Ta-Ir-Co compound Ta$_4$IrCo (P4/mcc), neutral cobalt on the iridium site, 24-atom cell
functional: r²SCAN+rVV10
density of states within about 0.4 eV of the Fermi energy: 0.842 states/eV per atom

ClHSc (R$\bar{3}$m), free-standing 2D crystal, 3 layers
functional: N12
density of states within about 0.2 eV of the Fermi energy: 0.222 states/eV per atom

PdFe6 (C2/m)
functional: DFT (r2SCAN)
remark: doubtful: it includes the strain energy of another functional's geometry
formation energy per atom: -0.02 eV/atom

Cd3S2Te (Cm), Mn substituting for Cd (next to 3 S and 1 Te), 1 in 15
functional: r²SCAN+rVV10
cell spin magnetic moment: 5 μB
maximum site-projected spin moment: 4.354 μB